DFT results

HSE06 on r2SCAN+rVV10 geometries gives ZB GaN containing 16.7% strontium and 16.7% titanium (cation basis) (stress-free, one quasi-random Ga32Sr8Ti8N48 cell) (remark: this method missed its lab check) a calculated bandgap (counting any defect levels) of 2.7 eV.
HSE06 on r2SCAN+rVV10 geometries gives cation-anion co-doped bulk Al₀.₆₇Sc₀.₃₃N in the graphite-like hexagonal phase (sheets held planar, Si replacing 4.17% of cations and C replacing 4.17% of anions) (stress-free, one quasi-random Al30Sc16Si2C2N46 cell) (remark: this method missed its lab check) a calculated bandgap (counting any defect levels) of 2.2 eV.